DFT results

Within DFT (r2SCAN), an O atom (bonded to 2 In and 1 Zn; 2.97 Å from the defect) at an O vacancy (charge 0; the missing O was bonded to 2 In and 1 Ga; nearest metals Ga at 1.4 Å, In at 2.0 Å, In at 2.0 Å, Ga at 3.1 Å and Zn at 3.1 Å) in low-density a-InGaZnO4 model with ρ = 4.75 g·cm⁻³ (remark: not checked against measurements; a learned potential made the glass; with the core hole its sign may differ) is found to have an initial-state O 1s binding energy relative to the average for oxygen in the defect-free film of -0.44 eV and a defect-induced initial-state shift in the O 1s binding energy of the same atom of 0.14 eV.
Within DFT (r2SCAN), an O atom (bonded to 1 Ga and 3 Zn; 2.63 Å from the defect) at an O vacancy with one H 2.1 Å away (charge -1; as H on metal; the missing O was bonded to 1 Ga and 2 Zn; the metals nearest to the vacant site are Ga at 1.4 Å, Zn at 1.7 Å, Zn at 1.7 Å, Zn at 2.9 Å and Ga at 3.2 Å) in amorphous Ga-Zn oxide (Ga:Zn = 1:5) (remark: not checked against measurements; a learned potential made the glass; metals trap two of the electrons, and in HSE06 such forms are almost never as stable as charge +1; without the cell's charged background, about 0.2 eV higher per unit of positive charge; with the core hole its sign may differ) is found to have an initial-state O 1s binding energy relative to the average for oxygen in the defect-free film of 0.08 eV and a defect-induced initial-state shift in the O 1s binding energy of the same atom of -0.20 eV.
Within DFT (r2SCAN), an O atom (bonded to 2 In and 2 Zn; 3.39 Å from the defect) at an O vacancy holding one H (charge +1; as H on metal; the missing O was bonded to 3 In and 1 Zn; nearest metals In at 2.0 Å, In at 2.3 Å, Zn at 2.6 Å, In at 2.7 Å and In at 3.6 Å) in amorphous InZnO_x (In/Zn = 1/3) (remark: not checked against measurements; a learned potential made the glass; without the cell's charged background, about 0.2 eV higher per unit of positive charge; with the core hole its sign may differ) is found to have an initial-state O 1s binding energy relative to the average for oxygen in the defect-free film of 0.08 eV and a defect-induced initial-state shift in the O 1s binding energy of the same atom of 0.03 eV.
Within DFT (r2SCAN), an O atom (bonded to 2 In and 2 Zn; 2.91 Å from the defect) at an O vacancy holding one H (charge +1; as H on metal; the missing O was bonded to 4 Zn; nearest metals Zn at 1.9 Å, Zn at 1.9 Å, Zn at 1.9 Å, Zn at 2.2 Å and Ga at 3.4 Å) in amorphous In-Ga-Zn oxide (In:Ga:Zn = 5:1:6) (remark: not checked against measurements; a learned potential made the glass; without the cell's charged background, about 0.2 eV higher per unit of positive charge; with the core hole its sign may differ) is found to have an initial-state O 1s binding energy relative to the average for oxygen in the defect-free film of 0.06 eV and a defect-induced initial-state shift in the O 1s binding energy of the same atom of -0.10 eV.
Within DFT (r2SCAN), an O atom (bonded to 3 Ga; to 2 Ga without the defect; 3.02 Å from the defect) at interstitial H (charge +1; as a hydroxyl; nearest metals Ga at 2.4 Å, Ga at 2.5 Å, Ga at 2.8 Å, Ga at 3.0 Å and Ga at 3.1 Å) in amorphous Ga2O3 (remark: not checked against measurements; a learned potential made the glass; includes a lasting rearrangement of the glass; without the cell's charged background, about 0.2 eV higher per unit of positive charge; with the core hole its sign may differ) is found to have an initial-state O 1s binding energy relative to the average for oxygen in the defect-free film of 0.58 eV and a defect-induced initial-state shift in the O 1s binding energy of the same atom of 0.94 eV.
An O atom (bonded to 1 In and 3 Ga; to 1 In and 2 Ga without the defect; 3.49 Å from the defect) at an O vacancy (charge +2; the missing O was bonded to 2 In and 2 Ga; nearest metals Ga at 2.3 Å, In at 2.3 Å, Ga at 2.4 Å, In at 2.6 Å and Ga at 3.4 Å) in amorphous In-Ga oxide (In:Ga = 3:1) was studied in DFT (r2SCAN) (remark: not checked against measurements; a learned potential made the glass; includes a lasting rearrangement of the glass; without the cell's charged background, about 0.2 eV higher per unit of positive charge; with the core hole its sign may differ), where its initial-state O 1s binding energy relative to the average for oxygen in the defect-free film equals 0.09 eV and its defect-induced initial-state shift in the O 1s binding energy of the same atom equals -0.01 eV.
An O atom (bonded to 4 Zn; 3.50 Å from the defect) at interstitial H (charge +1; as a hydroxyl; nearest metals Zn at 2.3 Å, Zn at 2.4 Å, Ga at 2.5 Å, Zn at 2.6 Å and Ga at 2.7 Å) in amorphous phase of In-Ga-Zn-O with 1:3:6 cation stoichiometry was studied in DFT (r2SCAN) (remark: not checked against measurements; a learned potential made the glass; without the cell's charged background, about 0.2 eV higher per unit of positive charge; with the core hole its sign may differ), where its initial-state O 1s binding energy relative to the average for oxygen in the defect-free film equals 0.33 eV and its defect-induced initial-state shift in the O 1s binding energy of the same atom equals 0.17 eV.
An O atom (neighbours In at 2.06 Å (which has 5 O), In at 2.08 Å (5 O), In at 2.08 Å (5 O); 2.52 Å from the defect) at an O vacancy (charge +2; the missing O was bonded to 4 In; nearest metals In at 2.4 Å, In at 2.4 Å, In at 2.4 Å, In at 2.5 Å and In at 3.1 Å) in In2O3 (amorphous) was studied in DFT (r2SCAN) (remark: not checked against measurements; a learned potential made the glass; without the cell's charged background, about 0.2 eV higher per unit of positive charge; with the core hole its sign may differ), where its initial-state O 1s binding energy relative to the average for oxygen in the defect-free film equals 0.12 eV and its defect-induced initial-state shift in the O 1s binding energy of the same atom equals 0.65 eV.
Within DFT (r2SCAN), an O atom (bonded to 1 In, 1 Ga and 1 Zn; 2.93 Å from the defect) at an O vacancy holding one H (charge +1; as H on metal; the missing O was bonded to 1 In and 2 Zn; nearest metals Zn at 1.9 Å, Zn at 2.0 Å, In at 2.1 Å, In at 3.3 Å and Ga at 3.4 Å) in amorphous phase of In-Ga-Zn-O with 3:1:2 cation stoichiometry (remark: not checked against measurements; a learned potential made the glass; without the cell's charged background, about 0.2 eV higher per unit of positive charge; with the core hole its sign may differ) is found to have an initial-state O 1s binding energy relative to the average for oxygen in the defect-free film of 0.16 eV and a defect-induced initial-state shift in the O 1s binding energy of the same atom of 0.22 eV.
An O atom (bonded to 1 In and 3 Zn; 3.96 Å from the defect) at interstitial H (charge +1; as a hydroxyl; nearest metals Ga at 2.4 Å, In at 2.5 Å, In at 2.5 Å, Zn at 2.7 Å and Ga at 2.9 Å) in amorphous phase of In-Ga-Zn-O with 1:3:2 cation stoichiometry was studied in DFT (r2SCAN) (remark: not checked against measurements; a learned potential made the glass; without the cell's charged background, about 0.2 eV higher per unit of positive charge; with the core hole its sign may differ), where its initial-state O 1s binding energy relative to the average for oxygen in the defect-free film equals 0.14 eV and its defect-induced initial-state shift in the O 1s binding energy of the same atom equals 0.50 eV.
Within DFT (r2SCAN), an O atom (neighbours Zn at 1.96 Å (which has 4 O), In at 2.06 Å (5 O), Zn at 2.20 Å (4 O), In at 2.38 Å (6 O); 2.43 Å from the defect) at interstitial H (charge -1; as H on metal; nearest metals Zn at 1.7 Å, Zn at 2.0 Å, In at 2.0 Å, In at 2.8 Å and Zn at 3.3 Å) in amorphous InZnO_x (In/Zn = 1/2) (remark: not checked against measurements; a learned potential made the glass; it may ionize in a larger cell; usually not the lowest form at this charge; without the cell's charged background, about 0.2 eV higher per unit of positive charge; with the core hole its sign may differ) is found to have an initial-state O 1s binding energy relative to the average for oxygen in the defect-free film of -0.01 eV and a defect-induced initial-state shift in the O 1s binding energy of the same atom of -0.75 eV.
An O atom (bonded to 2 Ga and 1 Zn; 3.13 Å from the defect) (the lower in shift of 2 such) at an O vacancy holding two H (charge +2; as one H on metal and a hydroxyl; the missing O was bonded to 2 Ga and 2 Zn; nearest metals Ga at 1.9 Å, Zn at 1.9 Å, Ga at 2.4 Å, Zn at 2.5 Å and Zn at 3.3 Å) in amorphous GaZnO_x (Ga/Zn = 2/1) was studied in DFT (r2SCAN) (remark: not checked against measurements; a learned potential made the glass; without the cell's charged background, about 0.2 eV higher per unit of positive charge; with the core hole its sign may differ), where its initial-state O 1s binding energy relative to the average for oxygen in the defect-free film equals -0.42 eV and its defect-induced initial-state shift in the O 1s binding energy of the same atom equals -0.30 eV.
Within DFT (r2SCAN), an O atom (bonded to 1 In and 3 Zn; 2.91 Å from the defect) at an O vacancy holding two H (charge 0; as two H on metals; the missing O was bonded to 4 In; nearest metals In at 2.2 Å, In at 2.3 Å, In at 2.4 Å, In at 2.8 Å and Zn at 3.0 Å) in amorphous phase of In-Ga-Zn-O with 2:1:3 cation stoichiometry (remark: not checked against measurements; a learned potential made the glass; with the core hole its sign may differ) is found to have an initial-state O 1s binding energy relative to the average for oxygen in the defect-free film of -0.16 eV and a defect-induced initial-state shift in the O 1s binding energy of the same atom of 0.07 eV.
Within DFT (r2SCAN), an O atom (bonded to 2 In and 2 Zn; 2.95 Å from the defect) at an O vacancy (charge +2; the missing O was bonded to 2 In and 2 Zn; nearest metals Zn at 2.0 Å, In at 2.4 Å, Zn at 2.6 Å, In at 2.9 Å and Zn at 3.3 Å) in amorphous InZnO_x (In/Zn = 1/5) (remark: not checked against measurements; a learned potential made the glass; without the cell's charged background, about 0.2 eV higher per unit of positive charge; with the core hole its sign may differ) is found to have an initial-state O 1s binding energy relative to the average for oxygen in the defect-free film of 0.51 eV and a defect-induced initial-state shift in the O 1s binding energy of the same atom of 0.55 eV.
Within DFT (r2SCAN), an O atom (bonded to 2 In and 1 Ga; 3.76 Å from the defect) at interstitial H (charge -1; as H on metal; nearest metals In at 1.8 Å, In at 1.8 Å, Ga at 3.0 Å, Ga at 3.1 Å and In at 3.3 Å) in amorphous InGaO_x (In/Ga = 2/1) (remark: not checked against measurements; a learned potential made the glass; usually not the lowest form at this charge; without the cell's charged background, about 0.2 eV higher per unit of positive charge; with the core hole its sign may differ) is found to have an initial-state O 1s binding energy relative to the average for oxygen in the defect-free film of -0.37 eV and a defect-induced initial-state shift in the O 1s binding energy of the same atom of 0.03 eV.
An O atom (bonded to 1 In and 3 Ga; 2.94 Å from the defect) at an O vacancy (charge 0; the missing O was bonded to 3 Ga and 1 Zn; nearest metals Ga at 1.4 Å, Ga at 1.8 Å, Ga at 2.4 Å, Zn at 2.5 Å and Ga at 3.7 Å) in amorphous In-Ga-Zn oxide (In:Ga:Zn = 1:4:1) was studied in DFT (r2SCAN) (remark: not checked against measurements; a learned potential made the glass; with the core hole its sign may differ), where its initial-state O 1s binding energy relative to the average for oxygen in the defect-free film equals -0.29 eV and its defect-induced initial-state shift in the O 1s binding energy of the same atom equals -0.18 eV.
An O atom (bonded to 2 In and 1 Ga; 3.55 Å from the defect) at an O vacancy holding two H (charge +2; as one H on metal and a hydroxyl; the missing O was bonded to 2 In and 2 Ga; nearest metals Ga at 2.0 Å, In at 2.3 Å, Ga at 2.3 Å, In at 3.0 Å and In at 3.3 Å) in amorphous InGaO_x (In/Ga = 1/1) was studied in DFT (r2SCAN) (remark: not checked against measurements; a learned potential made the glass; without the cell's charged background, about 0.2 eV higher per unit of positive charge; with the core hole its sign may differ), where its initial-state O 1s binding energy relative to the average for oxygen in the defect-free film equals -0.02 eV and its defect-induced initial-state shift in the O 1s binding energy of the same atom equals 0.05 eV.
An O atom (bonded to 3 Ga; 2.73 Å from the defect) (the higher in shift of 2 such) at an O vacancy with one H 2.9 Å away (charge -1; as H on metal; the missing O was bonded to 3 Ga; the metals nearest to the vacant site are Ga at 1.5 Å, Ga at 1.6 Å, Ga at 2.1 Å, Ga at 3.1 Å and Ga at 3.5 Å) in amorphous GaZnO_x (Ga/Zn = 5/1) was studied in DFT (r2SCAN) (remark: not checked against measurements; a learned potential made the glass; metals trap two of the electrons; without the cell's charged background, about 0.2 eV higher per unit of positive charge; with the core hole its sign may differ), where its initial-state O 1s binding energy relative to the average for oxygen in the defect-free film equals 0.04 eV and its defect-induced initial-state shift in the O 1s binding energy of the same atom equals -0.19 eV.
Within DFT (r2SCAN), an O atom (bonded to 3 Ga; 3.83 Å from the defect) at an O vacancy (charge +2; the missing O was bonded to 1 In and 2 Ga; nearest metals Ga at 1.9 Å, In at 2.2 Å, Ga at 2.3 Å, Ga at 3.2 Å and Ga at 3.3 Å) in amorphous InGaO_x (In/Ga = 1/5) (remark: not checked against measurements; a learned potential made the glass; without the cell's charged background, about 0.2 eV higher per unit of positive charge; with the core hole its sign may differ) is found to have an initial-state O 1s binding energy relative to the average for oxygen in the defect-free film of 0.84 eV and a defect-induced initial-state shift in the O 1s binding energy of the same atom of 0.14 eV.
Within DFT (r2SCAN), an O atom (bonded to 2 Ga and 2 Zn; 3.43 Å from the defect) at an O vacancy with one H 3.5 Å away (charge -1; as H on metal; the missing O was bonded to 2 In and 1 Zn; the metals nearest to the vacant site are In at 1.6 Å, Zn at 1.7 Å, Zn at 1.8 Å, In at 3.6 Å and Zn at 4.0 Å) in amorphous In-Ga-Zn oxide (In:Ga:Zn = 2:1:2) (remark: not checked against measurements; a learned potential made the glass; metals trap two of the electrons, and in HSE06 such forms are almost never as stable as charge +1; without the cell's charged background, about 0.2 eV higher per unit of positive charge; with the core hole its sign may differ) is found to have an initial-state O 1s binding energy relative to the average for oxygen in the defect-free film of 0.40 eV and a defect-induced initial-state shift in the O 1s binding energy of the same atom of 0.05 eV.
Within DFT (r2SCAN), an O atom (bonded to 4 In; 3.50 Å from the defect) at interstitial H (charge -1; as H on metal; nearest metals In at 1.9 Å, In at 2.0 Å, In at 2.9 Å, In at 3.1 Å and In at 3.3 Å) in amorphous InZnO_x (In/Zn = 5/1) (remark: not checked against measurements; a learned potential made the glass; usually not the lowest form at this charge; includes a lasting rearrangement of the glass; without the cell's charged background, about 0.2 eV higher per unit of positive charge; with the core hole its sign may differ) is found to have an initial-state O 1s binding energy relative to the average for oxygen in the defect-free film of -0.25 eV and a defect-induced initial-state shift in the O 1s binding energy of the same atom of -0.03 eV.
Within DFT (r2SCAN), an O atom (bonded to 4 Zn; 3.78 Å from the defect) at an O vacancy holding one H (charge +1; as H on metal; the missing O was bonded to 2 Ga and 1 Zn; nearest metals Ga at 1.8 Å, Zn at 2.2 Å, Ga at 2.9 Å, Zn at 3.1 Å and Zn at 3.2 Å) in amorphous phase of In-Ga-Zn-O with 1:1:2 cation stoichiometry (remark: not checked against measurements; a learned potential made the glass; includes a lasting rearrangement of the glass; without the cell's charged background, about 0.2 eV higher per unit of positive charge; with the core hole its sign may differ) is found to have an initial-state O 1s binding energy relative to the average for oxygen in the defect-free film of -0.29 eV and a defect-induced initial-state shift in the O 1s binding energy of the same atom of -0.02 eV.
Within DFT (r2SCAN), an O atom (bonded to 4 In and 1 Zn; 3.39 Å from the defect) at interstitial H (charge -1; as a hydroxyl; nearest metals Zn at 2.3 Å, Zn at 2.4 Å, In at 2.5 Å, Zn at 2.7 Å and Ga at 2.8 Å) in amorphous In-Ga-Zn oxide (In:Ga:Zn = 5:1:3) (remark: not checked against measurements; a learned potential made the glass; the structure isn't a minimum in HSE06; it may ionize in a larger cell; metals trap two of the electrons, and in HSE06 such forms are almost never as stable as charge +1; includes a lasting rearrangement of the glass; without the cell's charged background, about 0.2 eV higher per unit of positive charge; with the core hole its sign may differ) is found to have an initial-state O 1s binding energy relative to the average for oxygen in the defect-free film of 0.16 eV and a defect-induced initial-state shift in the O 1s binding energy of the same atom of -0.20 eV.
An O atom (bonded to 3 Ga; 3.79 Å from the defect) at interstitial H (charge -1; as a hydroxyl; nearest metals Zn at 2.3 Å, Zn at 2.4 Å, Ga at 2.6 Å, Zn at 2.8 Å and Ga at 3.1 Å) in amorphous phase of In-Ga-Zn-O with 1:2:1 cation stoichiometry was studied in DFT (r2SCAN) (remark: not checked against measurements; a learned potential made the glass; metals trap two of the electrons, and in HSE06 such forms are almost never as stable as charge +1; without the cell's charged background, about 0.2 eV higher per unit of positive charge; with the core hole its sign may differ), where its initial-state O 1s binding energy relative to the average for oxygen in the defect-free film equals 0.13 eV and its defect-induced initial-state shift in the O 1s binding energy of the same atom equals -0.15 eV.